formula & space group & functional & result \\
\hline
Cu9 Mg2 Y1 & No. 194 & DFT-r2SCAN & average Bader volume per Y atom 15.0 Å3; average Bader volume per Mg atom 6.3 Å3; average Bader volume per Cu atom 15.9 Å3 \\
Ga2 Rh1 Sr1 & No. 63 & DFT-r2SCAN & volume per atom 21 Å³ per atom \\
Ca4PtGa3 & Pmm2 & DFT-r2SCAN & mean Bader effective charge Q$_B$ of Ca 1.35 e; mean Bader effective charge Q$_B$ of Pt -1.90 e; mean Bader effective charge Q$_B$ of Ga -1.16 e \\
Co2 Ti3 Zr2 & No. 12 & DFT-r2SCAN & total magnetic moment per atom 0.0 μB/atom \\
orthorhombic barium pyrophosphate & - & DFT-r2SCAN & electron effective mass m$_n$* (density of states) 0.57 m_e; N$_c$ at room temperature 1.1e+19 cm⁻³; spacing of the two lowest CBs 0.51 eV; hole effective mass 4.1 m_e; m*$_{DOS}$,h 5.8 m_e; valence-band effective DOS at room temperature 3.5e+20 cm⁻³ \\
F4 Sn1 Zn1 & No. 1 & DFT-r2SCAN & electron effective mass m$_e$* at 4° to [1−1−1] 0.74 m_e; electron effective mass m$_e$* at 17° to [101] 1.1 m_e; electron effective mass m$_e$* at 20° to [110] 1.7 m_e \\
Ga2 Ir2 Sc1 & No. 127 & DFT-r2SCAN & total magnetic moment per atom 0.1 μB/atom \\
O1 Pd1 Sc3 & No. 63 & DFT-r2SCAN & ħω_p (intraband, unscreened) 2.71 eV; smallest eigenvalue of the unscreened plasma frequency tensor 1.78 eV; energy of the lowest plasmon mode 8.60 eV; plasmonic FOM (−Re ε/Im ε) at 633 nm 0.45; α$_s$ (opaque sample) 47 %; fraction of daylight transmitted by a 10-nm-thick film 43 % \\